Relaxed structures from a DFT study of F at the (21-31) twin boundary in hcp Ru

They can include metastable forms and reference structures, such as a clean host or a free molecule. Learned potentials proposed many of the starting structures, and made any amorphous part.

A periodic cell (FRu167), relaxed in r2SCAN with the first 24 atoms held:
168
Lattice="8.6692 6.1701 0 -6.474 6.1701 0 0 0 24.8674" pbc="T T T"
Ru -2.416 6.273 0.571
Ru 2.632 6.273 0.571
Ru 7.68 6.273 0.571
Ru -1.919 2.56 0.914
Ru 3.129 2.56 0.914
Ru 1.702 8.73 0.914
Ru -0.534 4.715 1.592
Ru 4.514 4.715 1.592
Ru 3.087 10.885 1.592
Ru 0.551 2.303 1.689
Ru -0.875 8.473 1.689
Ru 4.173 8.473 1.689
Ru -2.361 2.955 23.524
Ru 2.687 2.955 23.524
Ru -3.431 5.287 23.465
Ru 1.617 5.287 23.465
Ru 6.665 5.287 23.465
Ru 1.261 9.125 23.524
Ru 0.234 3.251 24.295
Ru -1.192 9.421 24.295
Ru 3.856 9.421 24.295
Ru -5.105 6.892 24.648
Ru -0.057 6.892 24.648
Ru 4.99 6.892 24.648
Ru -3.015 4.41 2.408
Ru 2.03 4.408 2.41
Ru 0.607 10.582 2.405
Ru -4.114 6.797 2.522
Ru 0.936 6.794 2.518
Ru 5.979 6.793 2.515
Ru -0.161 0.36 3.266
Ru -1.581 6.531 3.259
Ru 3.466 6.53 3.274
Ru -1.238 2.758 3.483
Ru 3.805 2.754 3.485
Ru 2.378 8.923 3.481
Ru 1.283 2.465 4.195
Ru -0.152 8.63 4.167
Ru 4.9 8.638 4.159
Ru -4.862 4.865 4.261
Ru 0.186 4.87 4.268
Ru 5.234 4.862 4.265
Ru -2.339 4.578 4.998
Ru 2.71 4.581 4.994
Ru 1.283 10.744 4.996
Ru -3.399 6.965 5.133
Ru 6.683 6.97 5.141
Ru 1.634 6.979 5.152
Ru 0.546 0.515 5.862
Ru -0.883 6.679 5.874
Ru 4.16 6.66 5.885
Ru -0.539 2.939 6.027
Ru -1.967 9.103 6.038
Ru 3.09 9.099 6.027
Ru 1.965 2.583 6.729
Ru 0.568 8.793 6.742
Ru 5.621 8.796 6.739
Ru -4.127 5.041 6.88
Ru 0.924 5.026 6.905
Ru 5.982 5.04 6.884
Ru -1.616 4.769 7.637
Ru 3.464 4.807 7.649
Ru 2.028 10.946 7.637
Ru -2.641 7.113 7.8
Ru 2.388 7.162 7.767
Ru 7.426 7.159 7.76
Ru -5.231 6.814 8.479
Ru -0.134 6.851 8.489
Ru 4.904 6.854 8.482
Ru 0.149 3.118 8.627
Ru -1.209 9.252 8.623
Ru 3.821 9.282 8.609
F 2.92 2.928 8.704
Ru -2.299 2.81 9.29
Ru 1.31 8.986 9.278
Ru -3.437 5.203 9.549
Ru 6.664 5.196 9.529
Ru 1.62 5.218 9.579
Ru -0.899 4.893 10.284
Ru 4.17 4.963 10.332
Ru 2.702 11.067 10.283
Ru -0.521 1.12 10.363
Ru -1.905 7.264 10.374
Ru 3.09 7.317 10.374
Ru 1.035 3.203 11.044
Ru -4.44 7.122 11.007
Ru 0.601 7.054 11.037
Ru 5.631 7.058 11.02
Ru -0.473 9.402 11.086
Ru 4.579 9.404 11.096
Ru -1.624 2.931 11.845
Ru 3.404 2.949 11.764
Ru 1.969 9.105 11.868
Ru -2.802 5.451 12.222
Ru 2.26 5.453 12.214
Ru 7.303 5.466 12.213
Ru -5.466 6.066 12.968
Ru -0.439 6.075 12.998
Ru 4.621 6.06 13.018
Ru 0.473 3.64 13.317
Ru -0.909 9.771 13.341
Ru 4.127 9.782 13.354
Ru -0.88 1.458 14.008
Ru -2.313 7.622 14.016
Ru 2.739 7.63 14.027
Ru 3.075 3.846 14.077
Ru -1.984 3.861 14.115
Ru 1.654 10.046 14.12
Ru 1.594 1.764 14.815
Ru 0.171 7.931 14.833
Ru 5.219 7.93 14.838
Ru 1.269 5.544 14.931
Ru 6.318 5.55 14.946
Ru -3.786 5.554 14.938
Ru -1.267 5.816 15.682
Ru 3.78 5.804 15.68
Ru 2.361 11.986 15.686
Ru -0.175 3.415 15.891
Ru -1.609 9.585 15.896
Ru 3.443 9.589 15.912
Ru -2.697 3.713 16.592
Ru 2.347 3.713 16.578
Ru 0.922 9.881 16.591
Ru -3.035 7.477 16.683
Ru 2.014 7.475 16.686
Ru 7.063 7.478 16.687
Ru 0.916 1.6 17.418
Ru -0.512 7.769 17.42
Ru 4.538 7.764 17.423
Ru -4.495 5.373 17.57
Ru 0.554 5.37 17.563
Ru 5.599 5.37 17.565
Ru -1.969 5.661 18.285
Ru 3.078 5.66 18.285
Ru 1.652 11.832 18.287
Ru 4.156 3.241 18.448
Ru -0.89 3.242 18.453
Ru 2.731 9.411 18.453
Ru -3.422 3.553 19.165
Ru 1.626 3.554 19.16
Ru 0.199 9.724 19.164
Ru -3.765 7.306 19.311
Ru 1.282 7.305 19.311
Ru 6.33 7.305 19.311
Ru 0.183 1.419 20.062
Ru -1.244 7.59 20.064
Ru 3.804 7.59 20.064
Ru -5.237 5.197 20.191
Ru -0.19 5.197 20.19
Ru 4.858 5.197 20.191
Ru -2.705 5.492 20.909
Ru 2.342 5.492 20.909
Ru 7.391 5.492 20.91
Ru -1.617 3.075 21.028
Ru 3.43 3.075 21.028
Ru 2.004 9.244 21.03
Ru 0.882 3.372 21.713
Ru -0.546 9.541 21.715
Ru 4.503 9.541 21.715
Ru -4.457 7.161 21.965
Ru 0.59 7.161 21.967
Ru 5.638 7.161 21.967
Ru -0.499 1.278 22.695
Ru -1.926 7.447 22.695
Ru 3.122 7.446 22.695
Ru -0.888 5.059 22.793
Ru 4.159 5.06 22.794
Ru 2.733 11.231 22.794

A slab (FRu168, net moment 8.9 μB), relaxed in r2SCAN with the first 24 atoms held:
169
Lattice="8.6692 6.1701 0 -6.474 6.1701 0 0 0 36.56" pbc="T T F"
Ru -3.426 5.297 16.71
Ru 1.621 5.297 16.71
Ru 6.669 5.297 16.71
Ru -2.357 2.965 16.772
Ru 2.691 2.965 16.772
Ru 1.265 9.135 16.772
Ru 0.242 3.263 17.549
Ru -1.184 9.433 17.549
Ru 3.864 9.433 17.549
Ru -5.107 6.9 17.895
Ru -0.059 6.9 17.895
Ru 4.989 6.9 17.895
Ru -2.416 6.271 18.692
Ru 2.632 6.271 18.692
Ru 7.679 6.271 18.692
Ru -1.924 2.556 19.03
Ru 3.123 2.556 19.03
Ru 1.697 8.726 19.03
Ru -0.541 4.71 19.712
Ru 4.506 4.71 19.712
Ru 3.08 10.88 19.712
Ru 0.541 2.297 19.809
Ru -0.885 8.467 19.809
Ru 4.162 8.467 19.809
Ru -5.608 5.982 6.496
Ru -0.56 5.982 6.496
Ru 4.488 5.982 6.496
Ru 0.575 3.576 6.623
Ru -0.851 9.747 6.623
Ru 4.197 9.746 6.623
Ru -1.929 3.942 7.255
Ru 3.118 3.941 7.255
Ru 1.692 10.112 7.255
Ru -0.891 1.531 7.42
Ru -2.318 7.702 7.42
Ru 2.73 7.701 7.42
Ru 1.646 1.753 8.109
Ru 0.219 7.923 8.109
Ru 5.267 7.923 8.109
Ru -3.785 5.566 8.198
Ru 1.262 5.566 8.198
Ru 6.31 5.566 8.198
Ru -1.263 5.819 8.943
Ru 3.785 5.819 8.943
Ru 2.359 11.989 8.943
Ru -0.165 3.412 9.081
Ru -1.591 9.582 9.081
Ru 3.456 9.582 9.081
Ru -2.701 3.725 9.814
Ru 2.347 3.725 9.814
Ru 0.921 9.895 9.814
Ru -3.04 7.487 9.978
Ru 2.007 7.487 9.978
Ru 7.055 7.487 9.978
Ru 0.909 1.616 10.702
Ru -0.518 7.786 10.702
Ru 4.53 7.786 10.702
Ru -4.491 5.386 10.828
Ru 0.556 5.386 10.828
Ru 5.604 5.386 10.828
Ru -1.967 5.672 11.558
Ru 3.081 5.671 11.558
Ru 1.655 11.842 11.558
Ru -0.89 3.261 11.707
Ru 4.158 3.261 11.707
Ru 2.732 9.431 11.707
Ru -3.419 3.569 12.402
Ru 1.628 3.569 12.402
Ru 0.202 9.739 12.402
Ru -3.765 7.316 12.571
Ru 1.283 7.316 12.571
Ru 6.33 7.316 12.571
Ru 0.184 1.43 13.315
Ru -1.242 7.6 13.315
Ru 3.806 7.6 13.315
Ru -5.232 5.206 13.444
Ru -0.185 5.206 13.444
Ru 4.863 5.206 13.444
Ru -2.7 5.505 14.168
Ru 2.347 5.505 14.168
Ru 7.395 5.505 14.168
Ru -1.617 3.084 14.281
Ru 3.431 3.084 14.281
Ru 2.004 9.255 14.281
Ru 0.881 3.383 14.972
Ru -0.545 9.553 14.972
Ru 4.503 9.553 14.971
Ru -4.456 7.173 15.223
Ru 0.592 7.174 15.223
Ru 5.639 7.173 15.223
Ru -0.496 1.285 15.956
Ru -0.884 5.07 16.049
Ru 4.163 5.07 16.049
Ru -1.922 7.455 15.956
Ru 3.125 7.455 15.956
Ru 2.737 11.24 16.049
Ru -3.025 4.407 20.517
Ru 2.023 4.407 20.518
Ru 0.597 10.577 20.518
Ru -4.125 6.785 20.627
Ru 0.923 6.786 20.627
Ru 5.971 6.786 20.628
Ru -0.169 0.355 21.379
Ru -1.596 6.525 21.378
Ru 3.452 6.526 21.378
Ru -1.254 2.749 21.593
Ru 3.794 2.749 21.592
Ru 2.367 8.92 21.592
Ru 1.266 2.453 22.278
Ru -0.161 8.624 22.278
Ru 4.887 8.623 22.282
Ru -4.869 4.863 22.374
Ru 0.178 4.861 22.372
Ru 5.226 4.862 22.371
Ru -2.346 4.566 23.11
Ru 2.701 4.566 23.112
Ru 1.275 10.736 23.113
Ru -3.411 6.969 23.262
Ru 1.636 6.968 23.262
Ru 6.684 6.967 23.262
Ru 0.537 0.506 23.983
Ru -0.888 6.675 23.982
Ru 4.159 6.674 23.982
Ru -0.538 2.926 24.151
Ru -1.965 9.096 24.153
Ru 3.08 9.094 24.151
Ru 1.99 2.623 24.86
Ru 0.562 8.794 24.858
Ru 5.608 8.794 24.856
Ru -4.14 5.029 24.986
Ru 0.912 5.031 24.991
Ru 5.957 5.032 24.992
Ru -1.616 4.74 25.73
Ru 3.433 4.743 25.732
Ru 2.007 10.913 25.732
Ru -2.681 7.144 25.862
Ru 2.363 7.147 25.863
Ru 7.411 7.146 25.869
Ru -5.206 6.843 26.584
Ru -0.162 6.847 26.59
Ru 4.89 6.844 26.582
Ru 0.178 3.086 26.747
Ru -1.246 9.263 26.747
Ru 3.806 9.26 26.754
Ru -2.326 2.774 27.477
Ru 2.716 2.76 27.482
Ru 1.283 8.943 27.478
Ru -3.435 5.174 27.61
Ru 1.615 5.172 27.615
Ru 6.665 5.182 27.619
Ru -0.901 4.92 28.338
Ru 4.143 4.923 28.364
Ru 2.716 11.105 28.353
Ru -0.535 1.145 28.472
Ru -1.954 7.263 28.457
Ru 3.097 7.281 28.451
Ru -4.458 7.032 29.136
Ru 0.565 7.059 29.141
Ru 5.611 7.064 29.142
Ru 0.949 3.291 29.293
Ru -0.482 9.465 29.3
Ru 4.541 9.458 29.276
Ru 3.447 2.932 29.939
Ru 2.015 9.107 29.936
Ru -1.622 2.911 29.988
Ru 2.323 5.343 30.067
Ru 7.373 5.346 30.066
Ru -2.69 5.371 30.084
F -1.956 4.217 31.638

A slab (FRu167, net moment 7.3 μB), relaxed in r2SCAN with the first 24 atoms held:
168
Lattice="8.6692 6.1701 0 -6.474 6.1701 0 0 0 36.56" pbc="T T F"
Ru -3.426 5.297 16.71
Ru 1.621 5.297 16.71
Ru 6.669 5.297 16.71
Ru -2.357 2.965 16.772
Ru 2.691 2.965 16.772
Ru 1.265 9.135 16.772
Ru 0.242 3.263 17.549
Ru -1.184 9.433 17.549
Ru 3.864 9.433 17.549
Ru -5.107 6.9 17.895
Ru -0.059 6.9 17.895
Ru 4.989 6.9 17.895
Ru -2.416 6.271 18.692
Ru 2.632 6.271 18.692
Ru 7.679 6.271 18.692
Ru -1.924 2.556 19.03
Ru 3.123 2.556 19.03
Ru 1.697 8.726 19.03
Ru -0.541 4.71 19.712
Ru 4.506 4.71 19.712
Ru 3.08 10.88 19.712
Ru 0.541 2.297 19.809
Ru -0.885 8.467 19.809
Ru 4.162 8.467 19.809
Ru -5.607 5.982 6.496
Ru -0.559 5.982 6.496
Ru 4.488 5.982 6.496
Ru 0.576 3.576 6.623
Ru -0.851 9.746 6.623
Ru 4.197 9.746 6.623
Ru -1.929 3.941 7.255
Ru 3.119 3.941 7.255
Ru 1.692 10.111 7.255
Ru -0.891 1.531 7.42
Ru -2.317 7.701 7.42
Ru 2.73 7.701 7.42
Ru 1.646 1.753 8.109
Ru 0.22 7.923 8.109
Ru 5.268 7.923 8.109
Ru -3.785 5.565 8.198
Ru 1.263 5.565 8.198
Ru 6.31 5.565 8.198
Ru -1.262 5.819 8.943
Ru 3.785 5.819 8.943
Ru 2.359 11.989 8.943
Ru -0.165 3.411 9.081
Ru -1.591 9.581 9.081
Ru 3.457 9.581 9.081
Ru -2.7 3.725 9.814
Ru 2.348 3.725 9.814
Ru 0.921 9.895 9.814
Ru -3.04 7.487 9.978
Ru 2.008 7.487 9.978
Ru 7.056 7.487 9.978
Ru 0.909 1.616 10.702
Ru -0.517 7.786 10.702
Ru 4.531 7.786 10.702
Ru -4.491 5.386 10.828
Ru 0.557 5.386 10.828
Ru 5.604 5.386 10.828
Ru -1.967 5.671 11.558
Ru 3.081 5.671 11.558
Ru 1.655 11.841 11.558
Ru -0.89 3.261 11.706
Ru 4.158 3.261 11.707
Ru 2.732 9.431 11.707
Ru -3.419 3.569 12.402
Ru 1.629 3.568 12.402
Ru 0.202 9.739 12.402
Ru -3.765 7.316 12.571
Ru 1.283 7.316 12.571
Ru 6.331 7.316 12.571
Ru 0.184 1.429 13.315
Ru -1.242 7.599 13.315
Ru 3.806 7.599 13.315
Ru -5.232 5.206 13.444
Ru -0.184 5.205 13.444
Ru 4.863 5.205 13.444
Ru -2.7 5.505 14.167
Ru 2.348 5.505 14.168
Ru 7.395 5.505 14.168
Ru -1.617 3.084 14.281
Ru 3.431 3.084 14.281
Ru 2.004 9.254 14.281
Ru 0.882 3.382 14.972
Ru -0.545 9.553 14.972
Ru 4.503 9.553 14.972
Ru -4.456 7.173 15.223
Ru 0.592 7.173 15.223
Ru 5.639 7.173 15.223
Ru -0.496 1.285 15.956
Ru -0.884 5.07 16.048
Ru 4.163 5.07 16.049
Ru -1.922 7.455 15.957
Ru 3.125 7.455 15.956
Ru 2.737 11.24 16.049
Ru -3.024 4.407 20.52
Ru 2.024 4.407 20.521
Ru 0.597 10.577 20.518
Ru -4.125 6.787 20.627
Ru 0.923 6.786 20.631
Ru 5.97 6.785 20.626
Ru -0.169 0.354 21.376
Ru -1.595 6.525 21.378
Ru 3.452 6.525 21.377
Ru 3.794 2.748 21.594
Ru -1.252 2.751 21.597
Ru 2.367 8.918 21.593
Ru 1.267 2.455 22.277
Ru -0.159 8.624 22.278
Ru 4.886 8.624 22.276
Ru -4.87 4.861 22.374
Ru 0.179 4.86 22.375
Ru 5.225 4.862 22.368
Ru -2.345 4.568 23.114
Ru 2.698 4.564 23.116
Ru 1.275 10.737 23.109
Ru -3.41 6.97 23.261
Ru 1.635 6.968 23.261
Ru 6.686 6.97 23.262
Ru 0.538 0.505 23.98
Ru -0.885 6.672 23.985
Ru 4.158 6.674 23.979
Ru -0.542 2.926 24.139
Ru 3.083 9.096 24.148
Ru -1.964 9.094 24.15
Ru 1.986 2.627 24.861
Ru 0.564 8.792 24.859
Ru 5.61 8.795 24.862
Ru -4.138 5.029 24.99
Ru 0.914 5.034 25.023
Ru 5.959 5.032 24.988
Ru -1.611 4.738 25.731
Ru 3.433 4.745 25.735
Ru 2.012 10.909 25.728
Ru -2.679 7.143 25.862
Ru 2.372 7.137 25.876
Ru 7.413 7.147 25.867
Ru -5.197 6.845 26.582
Ru 4.894 6.846 26.564
Ru -0.165 6.855 26.605
Ru -1.25 9.259 26.744
Ru 0.185 3.084 26.76
Ru 3.787 9.242 26.758
Ru -2.34 2.778 27.478
Ru 2.712 2.777 27.46
Ru 1.274 8.943 27.476
Ru -3.415 5.171 27.608
Ru 1.617 5.176 27.62
Ru 6.668 5.19 27.602
Ru 4.142 4.908 28.339
Ru 2.704 11.108 28.348
Ru -0.876 4.904 28.366
Ru 3.103 7.272 28.438
Ru -0.493 1.157 28.472
Ru -1.972 7.3 28.456
Ru -4.471 6.992 29.122
Ru 0.559 7.08 29.119
Ru 5.603 7.052 29.119
Ru 0.945 3.25 29.309
Ru -0.521 9.5 29.298
Ru 4.555 9.458 29.294
Ru 3.499 2.949 29.909
Ru 2.005 9.137 29.915
Ru -1.662 2.922 29.957
Ru -2.71 5.338 30.064
Ru 7.353 5.364 30.062
F 1.943 3.296 31.2

A slab (FRu168, net moment 7.4 μB), relaxed in r2SCAN with the first 24 atoms held:
169
Lattice="8.6692 6.1701 0 -6.474 6.1701 0 0 0 36.56" pbc="T T F"
Ru -3.426 5.297 16.71
Ru 1.621 5.297 16.71
Ru 6.669 5.297 16.71
Ru -2.357 2.965 16.772
Ru 2.691 2.965 16.772
Ru 1.265 9.135 16.772
Ru 0.242 3.263 17.549
Ru -1.184 9.433 17.549
Ru 3.864 9.433 17.549
Ru -5.107 6.9 17.895
Ru -0.059 6.9 17.895
Ru 4.989 6.9 17.895
Ru -2.416 6.271 18.692
Ru 2.632 6.271 18.692
Ru 7.679 6.271 18.692
Ru -1.924 2.556 19.03
Ru 3.123 2.556 19.03
Ru 1.697 8.726 19.03
Ru -0.541 4.71 19.712
Ru 4.506 4.71 19.712
Ru 3.08 10.88 19.712
Ru 0.541 2.297 19.809
Ru -0.885 8.467 19.809
Ru 4.162 8.467 19.809
Ru -5.607 5.982 6.496
Ru -0.56 5.982 6.496
Ru 4.488 5.982 6.496
Ru 0.575 3.576 6.623
Ru -0.851 9.746 6.623
Ru 4.197 9.746 6.623
Ru -1.929 3.941 7.255
Ru 3.118 3.941 7.255
Ru 1.692 10.111 7.255
Ru -0.891 1.531 7.42
Ru -2.318 7.701 7.42
Ru 2.73 7.701 7.42
Ru 1.646 1.753 8.109
Ru 0.22 7.923 8.109
Ru 5.267 7.923 8.109
Ru -3.785 5.566 8.198
Ru 1.262 5.565 8.198
Ru 6.31 5.566 8.198
Ru -1.263 5.819 8.943
Ru 3.785 5.819 8.943
Ru 2.359 11.989 8.943
Ru -0.165 3.411 9.081
Ru -1.591 9.581 9.081
Ru 3.456 9.582 9.081
Ru -2.701 3.725 9.814
Ru 2.347 3.725 9.814
Ru 0.921 9.895 9.814
Ru -3.04 7.487 9.978
Ru 2.007 7.487 9.978
Ru 7.055 7.487 9.978
Ru 0.909 1.616 10.702
Ru -0.517 7.786 10.702
Ru 4.53 7.786 10.702
Ru -4.491 5.386 10.828
Ru 0.556 5.386 10.828
Ru 5.604 5.386 10.828
Ru -1.967 5.671 11.558
Ru 3.081 5.671 11.558
Ru 1.655 11.842 11.558
Ru -0.89 3.261 11.706
Ru 4.158 3.261 11.707
Ru 2.732 9.431 11.707
Ru -3.419 3.569 12.402
Ru 1.628 3.569 12.402
Ru 0.202 9.739 12.402
Ru -3.765 7.316 12.571
Ru 1.283 7.316 12.571
Ru 6.33 7.316 12.571
Ru 0.184 1.43 13.315
Ru -1.242 7.6 13.315
Ru 3.806 7.599 13.315
Ru -5.232 5.206 13.444
Ru -0.185 5.205 13.444
Ru 4.863 5.206 13.444
Ru -2.7 5.505 14.168
Ru 2.347 5.505 14.168
Ru 7.395 5.505 14.168
Ru -1.617 3.084 14.281
Ru 3.431 3.084 14.281
Ru 2.004 9.254 14.281
Ru 0.881 3.383 14.972
Ru -0.545 9.553 14.971
Ru 4.503 9.553 14.971
Ru -4.456 7.173 15.223
Ru 0.591 7.173 15.223
Ru 5.639 7.173 15.223
Ru -0.496 1.285 15.956
Ru -0.884 5.07 16.049
Ru 4.163 5.07 16.049
Ru -1.922 7.455 15.956
Ru 3.125 7.455 15.956
Ru 2.737 11.24 16.049
Ru -3.024 4.407 20.517
Ru 2.024 4.407 20.518
Ru 0.598 10.577 20.519
Ru -4.124 6.785 20.628
Ru 0.924 6.785 20.627
Ru 5.971 6.786 20.626
Ru -0.17 0.355 21.376
Ru -1.594 6.526 21.382
Ru 3.453 6.526 21.378
Ru -1.253 2.749 21.592
Ru 3.795 2.75 21.593
Ru 2.369 8.919 21.594
Ru 1.267 2.454 22.277
Ru -0.159 8.625 22.279
Ru 4.888 8.624 22.278
Ru -4.868 4.862 22.37
Ru 0.18 4.861 22.37
Ru 5.228 4.863 22.371
Ru -2.344 4.567 23.112
Ru 2.702 4.566 23.112
Ru 1.278 10.735 23.114
Ru -3.41 6.968 23.262
Ru 1.637 6.969 23.262
Ru 6.685 6.968 23.26
Ru 0.539 0.504 23.981
Ru -0.887 6.675 23.974
Ru 4.16 6.674 23.983
Ru -0.538 2.927 24.15
Ru -1.961 9.097 24.151
Ru 3.084 9.094 24.154
Ru 1.992 2.623 24.859
Ru 0.565 8.789 24.866
Ru 5.612 8.794 24.86
Ru -4.137 5.032 24.99
Ru 0.91 5.034 24.995
Ru 5.961 5.031 24.991
Ru -1.612 4.743 25.73
Ru 3.437 4.742 25.73
Ru 2.013 10.909 25.734
Ru -2.672 7.146 25.864
Ru 2.363 7.145 25.868
Ru 7.416 7.144 25.859
Ru -5.201 6.848 26.575
Ru -0.145 6.846 26.611
Ru 4.892 6.845 26.579
Ru 0.18 3.087 26.741
Ru -1.25 9.261 26.752
Ru 3.8 9.253 26.753
Ru -2.33 2.773 27.475
Ru 2.715 2.768 27.47
Ru 1.282 8.929 27.487
Ru -3.428 5.182 27.612
Ru 1.619 5.174 27.62
Ru 6.677 5.175 27.609
Ru 4.147 4.926 28.346
Ru -0.516 1.109 28.442
Ru -0.911 4.921 28.358
Ru 3.112 7.281 28.441
Ru 2.723 11.087 28.382
Ru -1.943 7.293 28.455
Ru -4.47 7.053 29.138
Ru 5.611 7.063 29.134
Ru 0.558 7.049 29.171
Ru 0.933 3.27 29.286
Ru -0.486 9.491 29.304
Ru 4.586 9.473 29.304
Ru -1.589 2.921 29.937
Ru 3.424 2.976 29.936
Ru 2.045 9.143 29.932
Ru -2.723 5.343 30.067
Ru 2.334 5.262 30.086
Ru 7.346 5.362 30.061
F 1.411 6.691 31.211

A slab (FRu167, net moment 5.5 μB), relaxed in r2SCAN with the first 24 atoms held:
168
Lattice="8.6692 6.1701 0 -6.474 6.1701 0 0 0 36.56" pbc="T T F"
Ru -3.426 5.297 16.71
Ru 1.621 5.297 16.71
Ru 6.669 5.297 16.71
Ru -2.357 2.965 16.772
Ru 2.691 2.965 16.772
Ru 1.265 9.135 16.772
Ru 0.242 3.263 17.549
Ru -1.184 9.433 17.549
Ru 3.864 9.433 17.549
Ru -5.107 6.9 17.895
Ru -0.059 6.9 17.895
Ru 4.989 6.9 17.895
Ru -2.416 6.271 18.692
Ru 2.632 6.271 18.692
Ru 7.679 6.271 18.692
Ru -1.924 2.556 19.03
Ru 3.123 2.556 19.03
Ru 1.697 8.726 19.03
Ru -0.541 4.71 19.712
Ru 4.506 4.71 19.712
Ru 3.08 10.88 19.712
Ru 0.541 2.297 19.809
Ru -0.885 8.467 19.809
Ru 4.162 8.467 19.809
F -0.081 1.215 5.427
Ru -5.61 5.938 6.491
Ru -0.643 5.889 6.533
Ru 4.49 5.975 6.494
Ru -0.828 9.739 6.621
Ru 4.157 9.789 6.628
Ru 3.154 3.899 7.33
Ru -1.906 4.024 7.26
Ru 1.682 10.092 7.269
Ru -0.913 1.511 7.396
Ru -2.292 7.671 7.432
Ru 2.745 7.696 7.412
Ru 1.686 1.793 8.104
Ru 0.236 7.92 8.115
Ru 5.263 7.937 8.107
Ru 1.252 5.546 8.23
Ru -3.773 5.571 8.207
Ru 6.313 5.577 8.204
Ru 3.79 5.822 8.943
Ru -1.246 5.82 8.993
Ru 2.357 11.988 8.954
Ru -0.168 3.416 9.074
Ru -1.59 9.591 9.082
Ru 3.456 9.577 9.09
Ru -2.711 3.724 9.808
Ru 2.336 3.727 9.817
Ru 0.927 9.891 9.816
Ru -3.052 7.488 9.977
Ru 2.008 7.471 9.964
Ru 7.059 7.482 9.959
Ru 0.901 1.613 10.683
Ru -0.524 7.788 10.701
Ru 4.533 7.785 10.704
Ru -4.492 5.386 10.829
Ru 0.565 5.377 10.837
Ru 5.606 5.386 10.831
Ru -1.967 5.673 11.569
Ru 3.083 5.672 11.564
Ru 1.655 11.845 11.56
Ru -0.885 3.256 11.677
Ru 4.157 3.265 11.709
Ru 2.73 9.43 11.707
Ru -3.413 3.569 12.397
Ru 1.63 3.565 12.409
Ru 0.202 9.74 12.404
Ru -3.768 7.315 12.569
Ru 1.283 7.32 12.572
Ru 6.328 7.316 12.583
Ru 0.183 1.435 13.31
Ru -1.245 7.599 13.314
Ru 3.803 7.599 13.315
Ru -5.231 5.206 13.444
Ru -0.186 5.204 13.446
Ru 4.866 5.206 13.446
Ru -2.7 5.505 14.168
Ru 2.348 5.503 14.167
Ru 7.397 5.501 14.17
Ru -1.617 3.087 14.276
Ru 3.432 3.083 14.283
Ru 2.005 9.253 14.281
Ru 0.882 3.381 14.971
Ru -0.543 9.552 14.972
Ru 4.503 9.553 14.971
Ru -4.457 7.173 15.224
Ru 0.591 7.172 15.222
Ru 5.64 7.174 15.216
Ru -0.496 1.285 15.954
Ru -0.885 5.069 16.049
Ru -1.923 7.454 15.957
Ru 3.125 7.454 15.957
Ru 4.163 5.069 16.05
Ru 2.738 11.24 16.05
Ru -3.024 4.407 20.518
Ru 2.024 4.407 20.519
Ru 0.597 10.577 20.519
Ru -4.125 6.785 20.627
Ru 0.923 6.786 20.627
Ru 5.971 6.786 20.627
Ru -0.169 0.356 21.378
Ru -1.595 6.526 21.378
Ru 3.452 6.526 21.377
Ru -1.253 2.749 21.593
Ru 3.795 2.749 21.593
Ru 2.368 8.919 21.593
Ru 1.266 2.454 22.278
Ru -0.16 8.624 22.278
Ru 4.888 8.624 22.278
Ru -4.869 4.862 22.37
Ru 0.179 4.862 22.371
Ru 5.226 4.862 22.37
Ru -2.346 4.566 23.112
Ru 2.702 4.566 23.112
Ru 1.276 10.736 23.112
Ru -3.411 6.968 23.261
Ru 1.637 6.968 23.261
Ru 6.685 6.968 23.261
Ru 0.539 0.504 23.982
Ru -0.888 6.674 23.982
Ru 4.16 6.674 23.982
Ru -0.538 2.925 24.153
Ru -1.965 9.095 24.153
Ru 3.083 9.095 24.153
Ru 1.99 2.623 24.86
Ru 0.563 8.793 24.86
Ru 5.611 8.793 24.86
Ru -4.138 5.031 24.992
Ru 0.91 5.031 24.992
Ru 5.958 5.031 24.992
Ru -1.613 4.742 25.731
Ru 3.435 4.742 25.731
Ru 2.009 10.912 25.731
Ru -2.683 7.146 25.863
Ru 2.365 7.146 25.863
Ru 7.413 7.146 25.863
Ru -5.206 6.845 26.582
Ru -0.158 6.845 26.582
Ru 4.89 6.845 26.582
Ru 0.179 3.086 26.747
Ru -1.247 9.256 26.748
Ru 3.801 9.256 26.747
Ru -2.333 2.772 27.48
Ru 2.715 2.772 27.48
Ru 1.289 8.942 27.48
Ru -3.43 5.179 27.616
Ru 1.618 5.179 27.616
Ru 6.666 5.179 27.616
Ru -0.904 4.925 28.36
Ru 4.144 4.925 28.36
Ru 2.718 11.095 28.36
Ru -0.52 1.114 28.45
Ru -1.946 7.284 28.45
Ru 3.101 7.284 28.45
Ru -4.483 7.058 29.142
Ru 0.565 7.058 29.142
Ru 5.612 7.058 29.142
Ru 0.951 3.299 29.303
Ru -0.476 9.469 29.303
Ru 4.572 9.469 29.303
Ru -1.595 2.935 29.938
Ru 3.453 2.935 29.938
Ru 2.027 9.105 29.938
Ru -2.725 5.342 30.064
Ru 2.322 5.341 30.064
Ru 7.37 5.341 30.064
